Calculated properties

formula; case; method; net spin on the atom (in its Voronoi cell) [electrons]
Si (silicon); substitutional iridium, charge 0, spin 1/2, about C3v symmetry, nucleus: Si with 4 Si at 2.35 to 2.36 Å, 3.95 Å from the atom with the most spin, mean of 3 alike; PBEsol on HSE06 geometries; 0.038